Simulation summary

GGA-PBEsol run on wurtzite ZnSe (P63mc), (11-20) surface, 6.0 Å film finished: ionization potential = 5.92 eV [expt.: ZnSe (F-43m): ionisation energy = 6.7 eV (approximate value)]
GGA-PBEsol run on chalcopyrite CuGaSe2 (110) surface, 7.9 Å thick film finished: ionization potential = 5.18 eV
LDA run on Ag2S (100) surface (Cmcm), 4.7 Å thick film finished: ionization potential = 5.86 eV
rev-vdW-DF2 run on 1T-HfS2 (P-3m1), ultrathin sheet, 1L finished: ionization potential = 6.64 eV
r²SCAN+rVV10 run on 6H-CdI2 (P-3m1), ultrathin sheet, number of layers: 3 finished: ionization potential = 6.58 eV
HSE run on AlN (001) surface (Fm-3m), 12.2 Å thick film finished: ionization potential = 5.56 eV [expt.: AlN (P63mc): ionisation energy = 9.5 eV (air-exposed epitaxial film, unchanged after sputter and anneal, synchrotron ARUPS)]
optB88-vdW run on ordered AlP0.6Sb0.4 (11-20) surface (R3m), 4.1 Å thick film finished: ionization potential = 5.55 eV
r²SCAN+D3(BJ) run on GaAl3Sb4 (R3m), (11-20) surface, 10.9 Å film finished: ionization potential = 4.97 eV
HSE06@PBE run on BaAg2SnS4 (I222), (001) surface, 12.5 Å film finished: ionization potential = 5.71 eV
GGA-PBEsol run on lautite (CuAsS) (Pnma), (100) surface plane, 11.3 Å thick film finished: ionization potential = 4.36 eV
HSE06@PBE run on chlorargyrite (AgCl), (001) surface plane, 16.3 Å thick film finished: ionization potential = 6.64 eV [expt.: AgCl (Fm-3m): ionisation energy = 7.55 eV (UPS)]
r²SCAN+D3(BJ) run on SrBiO2Cl (100) surface (Cmcm), 11.4 Å thick film finished: ionization potential = 6.15 eV
r²SCAN run on NaSb (P21/c), (001) surface, 5.5 Å film finished: ionization potential = 3.68 eV
r²SCAN run on KO3Br (R3m), (11-20) surface, 8.9 Å film finished: ionization potential = 6.83 eV
LDA run on t-ZrO2 (100) surface, 9.1 Å thick film finished: ionization potential = 5.48 eV
HSE06@PBE run on ordered W0.5Mo0.5O3 (Pm), ultrathin sheet, number of layers: 2 (remark: doubtful) finished: ionization potential = 8.76 eV
r²SCAN run on wurtzite GaN (P63mc), (10-10) surface, 11.0 Å film finished: ionization potential = 5.95 eV [expt.: GaN (P63mc): ionisation energy = 7.5 eV (p-type; sum of electron affinity and band gap)]
GGA-PBEsol run on CsI (Fm-3m), (110) surface, 8.3 Å film finished: ionization potential = 5.01 eV [expt.: CsI (Pm-3m): ionisation energy = 6.4 eV (photoemission threshold)]
GGA-PBEsol run on SrCdF4 (11-20) surface (R-3m), 4.0 Å thick film finished: ionization potential = 7.15 eV
r²SCAN+rVV10 run on GaScO3 (P3m1), ultrathin sheet, 1L (remark: doubtful) finished: ionization potential = 6.05 eV
PBEsol+D3(BJ) run on ordered In0.75Ga0.25N (010) surface (Cm), 7.0 Å thick film finished: ionization potential = 5.40 eV
optB88-vdW run on Bi3SbSeTe5 (010) surface (Cm), 4.3 Å thick film finished: ionization potential = 4.79 eV
rSCAN run on 3C-SiC (F-43m), (110) surface, 4.6 Å film, hydrogen-capped finished: ionization potential = 5.50 eV
GGA-PBE run on layered alpha-LiAlO2 (11-20) surface, 4.2 Å thick film finished: ionization potential = 5.20 eV